tetragonal SrPdPtGe2 (I-4m2)
functional: r2SCAN meta-GGA
states at the Fermi level: 0.52 per eV per atom

cubic Sm3Os4Ge13 (Pm-3n)
functional: r2SCAN meta-GGA
states at the Fermi level: 0.39 per eV per atom